crystal; symmetry; theory; result
KScIr2O6; C2/m, No. 12; DFT-r2SCAN; volume 15 Å³ per atom
Li7Ni2Rh5B4; C2/m, No. 12; DFT-r2SCAN; formation energy -0.3 eV per atom
Ca2RhN2; I4/mmm, No. 139; DFT-r2SCAN; formation energy -0.7 eV per atom
CsFeP; P4/nmm; DFT-PBE; volume 30 Å³ per atom